According to r2SCAN meta-GGA, GaAl2(PO4)3 in C2 has an electron DOS effective mass of 0.60 m0, a conduction band effective density of states N_c at room temperature of 1.2e+19 cm^-3, a gap to the next-higher conduction band of 1.41 eV, an effective mass of holes of 10 m0, an effective hole mass for density of states calculations of 16 m0 and a N_V (300 K) of 1.6e+21 cm^-3.